Simulation summary

## reaction TiHCpCl2* + H* → TiCpCl2* + H2* on Al-terminated Al3Ti(110)
RPBE//rev-vdW-DF2 results
remark: no saddle, and the path may rise further
forward barrier on the proposed reaction coordinate, measured from the reactants adsorbed apart from each other: 0.73 eV

## silicon, S_Si–O_i complex, charge +1, spin 1/2, about C1 symmetry, nucleus: Si with 4 Si at 2.35 to 2.36 Å, 3.66 Å from the atom with the most spin
r2SCAN on HSE06 geometries results
Voronoi spin population of the atom: 0.026 electrons

## germanium, Al_Ge–N_Ge complex, at the measured lattice, charge -2, atom: Al with 1 N at 1.87 Å and 3 Ge at 2.49 to 2.54 Å, part of the defect
r2SCAN results
ground-state Bader charge of Al: 2.00 e

## Ir(111) (clean surface), N atom (bonded to 2 C, and to Ir of the surface) of intact adsorbed pyridine, 0.98 nm⁻² coverage
PBEsol ΔSCF on r2SCAN+rVV10 geometries results
remark: not checked against measurements
core-level N 1s binding-energy shift (relative to N bonded to 2 C in gaseous pyridine, after adding the adsorbate-free surface's work function): -1.13 eV

## (001)-oriented polar orthorhombic Hf0.5Zr0.5O2 (space group Pca2_1) between short-circuited (110)-oriented tungsten electrodes, 4 cation planes thick, ordered alloy, bcc W strained to fit the film, abrupt single-domain model, polarization counted from cubic fluorite, at the interface that the polarization points away from
r2SCAN+rVV10 results
remark: not checked against measurements
Hf(film)–W(electrode) contacts per unit interface area: 13.9 per nm²
length of the shortest contact between hafnium in the film and tungsten in the electrode: 2.97 angstrom
mean interfacial bond length between film Hf and electrode W: 3.48 angstrom

## Σ3 (111)[1-10] symmetric tilt CSL boundary in CsCl-type NiAl with Al substituted by P, replacing the least crowded aluminum atom, one solute atom for every 0.57 nm²
r2SCAN results
remark: not checked against measurements
ΔE_seg from a substitutional site in bulk NiAl (negative = attractive): 0.25 eV

## gas-phase dissociation Mo(iPrCp)H2 → MoH2 + iPrCp
r2SCAN-D4//ωB97X-D3(BJ) results
remark: not checked against measurements
dissociation energy at 0 K: 3.21 eV

## In-Ga-Zn oxide (amorphous, 1:1:2 metal atomic ratio), In atom (with a share of the trapped electrons; neighbours O at 2.12, 2.16, 2.19 and 2.48 Å; nearest metal Zn at 2.58 Å; 1.81 Å from the defect) at an O vacancy (charge 0; the missing O was bonded to 3 In and 1 Zn; nearest metals In at 1.8 Å, Zn at 1.8 Å, In at 2.2 Å, In at 2.9 Å and Zn at 3.7 Å)
LAK on r2SCAN geometries results
remark: such values missed their lab check, which had only other elements; a learned potential made the glass
indium-115 quadrupolar coupling C_Q: -324 MHz
quadrupole asymmetry parameter η: 0.07